Task: estimate the rev-vdW-DF2 result for cyclic surface species [C(C(CH)(CH3))CHCHC(CH3)CHCH] on Ru(10-11).
Answer: net Bader charge on the adsorbate -0.73 e, work function change on adsorption (one adsorbate per 1.59 nm²) -0.78 eV and highest harmonic wavenumber of the adsorbate 3047 cm-1

Task: estimate the r²SCAN+rVV10 result for OsO4 adsorbed on α-cristobalite SiO2(101) with 4.9 single silanols per nm² (coverage 0.61 per nm², intact).
Answer: net Bader charge on the adsorbate -0.01 e and vacuum level shift on adsorption -0.08 eV

Task: estimate the rev-vdW-DF2 result for CH2 on CH3-precovered Rh(111) (7.9 CH3/nm²) (periodic surface cell of 1.01 square nanometres) (remark: the layer rearranges into a higher form than its reference, and a lower one may exist; the search may have missed a lower arrangement of the layer).
Answer: net Bader charge on the adsorbate -0.27 e, work function change on adsorption 0.10 eV and highest harmonic wavenumber of the adsorbate 2906 cm-1

Task: estimate the rev-vdW-DF2 result for CH2CHO(ads) on Mo(321).
Answer: net Bader charge on the adsorbate -1.08 e, work function change on adsorption (one adsorbate per 1.11 nm²) -0.13 eV and highest harmonic wavenumber of the adsorbate 3021 cm-1

Q: What does rev-vdW-DF2 give for Ir(cyclo[C(CHCH3)CHCHCHCH])(chd) adsorbed on Ir(211) (chd: 1,3-cyclohexadiene)?
A: The net Bader charge on the adsorbate is -0.11 e, the work function change on adsorption (one adsorbate per 1.82 nm²) is -0.99 eV and the highest harmonic wavenumber of the adsorbate is 3117 cm-1.